Simulation summary

- alpha-beryllium sulfate: r2SCAN, with polar phonons by Feynman's polaron large-polaron mass m_pol (electrons) 0.813 m0
- LiAuGe in F-43m: PBE D_calc 8.16 g/cm^3, signed distance to the hull of all other phases (positive above) 78 meV atom⁻¹, crystal binding energy relative to isolated atoms 3.10 eV/atom, Fermi-level density of states 0.43 per eV per atom
- Ca2MgRh5Si2 in P4/mbm: a learned potential, quasi-harmonic to first order, on a structure that the potential relaxed and DFT didn't mean linear thermal expansivity at room temperature calculated with a machine-learned force field (MLFF) 10.0 10⁻⁶/K, average linear CTE (300–1000 K, MLIP) 10.7 10⁻⁶/K, Grüneisen γ (300 K, ML potential) 1.49, (∂P/∂T)_V at room temperature from a machine-learned interatomic potential 3.48 MPa/K, MLIP-predicted coefficient of thermal expansion α_a at room temperature 8.4 10⁻⁶/K, b-axis CTE at room temperature (ML potential) 8.4 10⁻⁶/K
- Mg2Ni3Ge in R-3m: r2SCAN net magnetization 0.0 μB/atom
- PbCdI4 in C2/m: r2SCAN+rVV10 net magnetization 0.0 μB/atom
- thorium oxycarbonate in Amm2: r2SCAN+rVV10 V/N 12 Å^3/atom
- tin tungstate in Cc: r2SCAN with spin-orbit coupling spin splitting at the top of the valence band with the r2SCAN meta-GGA 0.000 meV, valence-band-edge Rashba constant calculated with r²SCAN 0.09 eV Å, fraction of the valence-band-edge spin texture along a single axis (r2SCAN) 98 %, overall single-axis fraction of the VBM spin texture (r2SCAN) 98 %, r2SCAN spin splitting at the conduction band minimum 167 meV
- PbSi5O12 in C2/m: r2SCAN maximum eigenvalue of the hole effective-mass tensor 2.17 m0, VB1–VB2 splitting at the VBM 0.79 eV, minimum interband spacing to the next-higher band over near-edge electron states 2.30 eV, minimum energy spacing between the highest and second-highest valence bands near the band edge 0.61 eV, abs(E_c↑ − E_c↓) 0.00 eV, depth of the highest opposite-spin valence state below the valence band maximum 0.00 eV
- half-Heusler ZrRhSb: HSE06 computed band gap 1.6 eV
- Na2Al2O(BO3)2 in P312: r2SCAN (remark: without LO-TO splitting) highest optical phonon frequency at Γ 1284 1/cm
- Y3Zn4Te in R-3m: r2SCAN transport spin polarization (negative if minority spins dominate) 0.0 %, ħω_p (minimum over directions) 2.42 eV, maximum directional plasma frequency ω_p,max 3.32 eV, ρ_0λ 22.8 10⁻¹⁶ Ω m², (ρλ)_min (best transport axis) 20.2 10⁻¹⁶ Ω m², product of bulk resistivity and mean free path along the least favourable axis 30.8 10⁻¹⁶ Ω m²
- (HF)4(NF3) in P1: HSE06 computed direct gap E_g^dir 9.06 eV